| crystal | case | theory | remark | result |
|---|---|---|---|---|
| the reaction Mo((CH3)3CN)2(N(CH3)2)2* → Mo(CH3C(CH2)(CH3)N)((CH3)3CN)(N(CH3)2)2* + H* on Si-terminated tetragonal MoSi2(112) | - | r²SCAN+rVV10//rev-vdW-DF2 | the same calculation in rev-vdW-DF2 missed its lab check | E_TS − E_IS, with the adsorbed reactant as initial state 1.89 eV; apparent activation barrier, referenced to the gas-phase reactant -1.58 eV |
| reaction Al(iPr-amd)(C2H5)* → Al(iPr-amd)* + C2H5* on Al/Co-terminated CoAl(110) | iPr-amd: N,N'-diisopropylacetamidinate | RPBE//rev-vdW-DF2 | the top lies below the separated reactants or products | E_TS − E_IS, with the adsorbed reactant as initial state -0.10 eV |